DFT results

When a Si dangling bond (backed by three O) with B in place of the Si near the interface of SiO2 on Si0.5Ge0.5(001) strained to Si (3.2 Å from interface 2 on the amorphous SiO₂ side) is calculated with r²SCAN (remark: one site in one model; shallow levels aren't counted), the equilibrium defect charge state across the full band gap of Si₀.₅Ge₀.₅ is 0.00 e. We ran r²SCAN on Ge on Si's site near the interface of pseudomorphic Si0.5Ge0.5 on Si(001) (site bonded to 1 Ge + 3 Si, 0.7 Å into Si from interface 1) (remark: one site in one model; shallow levels aren't counted) and found that its equilibrium defect charge state across the full band gap of Si₀.₅Ge₀.₅ is 0.00 e.